Q: What does r²SCAN give for Ga1 Rh5 Ti2(201) in Pbam?
A: The workfunction is 4.74 eV.

Q: What does GGA-PBEsol give for the (110) surface of MgPt3 in Pm-3m?
A: The workfunction is 4.82 eV.

Task: estimate the r²SCAN result for B4 Cr1 V1(11-24) in P6/mmm.
Answer: workfunction 4.92 eV

Q: What does GGA-PBEsol give for the (311) surface of LiIn in Fd-3m?
A: The workfunction is 3.77 eV.

Q: What does r²SCAN give for the (10-11) surface of Ta4Ni3 in P6/mmm (no spin)?
A: The workfunction is 3.70 eV.

Task: estimate the r2SCAN+rVV10 result for C49 HfGe<sub>2</sub>(131).
Answer: workfunction 4.45 eV

Q: What does r²SCAN give for Rh2 Si2 Y1(103) in I4/mmm?
A: The workfunction is 4.20 eV.

Task: estimate the r²SCAN result for NaTl-type LiCd(331) in Fd-3m.
Answer: workfunction 3.51 eV

Task: estimate the r2SCAN+rVV10 result for S1 Sb1 Sc3(101) in C2/c.
Answer: workfunction 3.40 eV

Q: What does r²SCAN give for B2 FeRh(211)?
A: The workfunction is 4.28 eV.

Task: estimate the r²SCAN result for Cu4 Ge4 Nd3(011) in Immm.
Answer: workfunction 3.46 eV

Task: estimate the r²SCAN result for the (01-14) surface of Sc3ZnGa2 in P-3m1.
Answer: workfunction 3.98 eV